oxygen interstitial defect in amorphous In-Ga-Zn oxide of metal composition In:Ga:Zn = 1:1:2, at a site where it rests at charge 0 as a peroxide ion, with O bonded to Ga at 2.13 Å, Zn at 2.16 Å, In at 2.22 Å, and O bonded to Ga at 1.91 Å, Zn at 2.10 Å, Zn at 2.11 Å
functional: HISS
remark: a learned potential made the glass; not checked against measurements, and a related check on crystals missed; a single hole may be bound too weakly; one site in one model; includes a lasting rearrangement of the glass
effective correlation energy U_eff: -0.51 eV

oxygen interstitial defect in amorphous In-Ga-Zn oxide of metal composition In:Ga:Zn = 4:2:3, where the defect of charge 0 is a peroxide species, first O coordinated to Ga at 1.92 Å and Zn at 2.08 Å, second to Zn at 1.94 and 1.99 Å
functional: DD-PBE0
remark: a learned potential made the glass; not checked against measurements, and a related check on crystals missed; a single hole may be bound too weakly; one site in one model
effective correlation energy U_eff: -0.79 eV

an O vacancy near the interface of HfO2/SiO2 on Si(001), 0.9 Å into the amorphous SiO2 from interface 4, the lower (001) face of Si against SiO2, at a site bonded to 2 Si
functional: HSE06
remark: one site in one model; not converged with the cell's size; this method missed its lab check
effective U for charge state +1: -1.17 eV

O-site N in amorphous In-Ga mixed oxide ([In]:[Ga] = 2:1), on a threefold-coordinated O site with Ga (1.85, 1.87 Å) and In (2.30 Å) neighbors in the pristine host
functional: r²SCAN
remark: a learned potential made the glass; not checked against measurements, and a related check on crystals missed; a single hole may be bound too weakly; one site in one model; may include the glass's own relaxation
effective correlation energy U_eff: 0.40 eV

interstitial H near the interface of amorphous Al2O3 on β-Ga2O3(-201), 1.1 Å from interface 2 in a-Al2O3, bonded to 1 O for q = +1 and to 1 Ga for q = -1
functional: r²SCAN
remark: one site in one model; the H stays a proton, with its electrons on the stack's own atoms; the same calculation in HSE06 missed its lab check
effective U for charge state 0: -2.71 eV

substitutional nitrogen impurity (N_O) in amorphous InGaZnO4 prepared by melt quenching at 270 K/ps, on the O site with neighbors Zn (2.00 Å), Zn (2.00 Å), In (2.09 Å) and Ga (2.26 Å) in the pristine host
functional: HSE06 (relaxed in HSE06)
remark: a learned potential made the glass; not checked against measurements, and a related check on crystals missed; one site in one model; includes a lasting rearrangement of the glass
effective correlation energy U_eff: -0.10 eV

V_N defect in the interface region of Si4O5N2 on Si(001), d = 3.7 Å from interface 2 into a-Si4O5N2, local coordination 3 × Si
functional: TASK
remark: one site in one model; the defect moves or rebonds away from this site; the same calculation in HSE06 missed its lab check
effective U for charge state 0: -0.94 eV

threefold-coordinated As with a dangling bond, bonded to one As, one Ga and one In, near the interface of Al2O3 on the As-terminated In0.5Ga0.5As(001) surface, 0.9 Å beneath the top (001) surface of In0.5Ga0.5As, As-terminated, in contact with Al2O3, interface 1
functional: HISS
remark: one site in one model; the carrier is trapped on other atoms nearby; the same calculation in HSE06 failed its lab check on Si and SiC
effective U for charge state 0: 0.59 eV